Compound & Space group & Functional & Result \\
\hline
monoclinic calcium metagermanate & C2/c, monoclinic & r2SCAN + SOC & valence-band spin-splitting energy 0.00 meV; k-linear spin-splitting coefficient of the valence band 0.00 eV Å; conduction-band spin splitting 0.00 meV; spin-splitting strength α in the conduction band 0.00 eV Å \\
monoclinic Hf$_{4}$PdCuP$_{2}$ & Pm, monoclinic & r2SCAN & worst-axis ρ$_{0λ}$ 42.5 ×10⁻¹⁶ Ω m² \\